olivine CoPO4, As atom occupying a P lattice site, 25% As; hybrid DFT (HSE06) (remark: not the ground state); lattice parameter a 9.698 Å; lattice parameter b 5.903 Å; lattice parameter c 4.856 Å; mean distance between the dopant and its 4 nearest neighbours 1.679 Å; change in average atomic volume 2.049 %
In2KClBr2 (No. 139), Ca atom occupying a K lattice site, 1 in 5; DFT (r2SCAN); lattice parameter a 4.618 Å; lattice parameter c 19.75 Å; mean distance between the dopant and its 6 nearest neighbours 2.846 Å; change in average atomic volume 0.407 %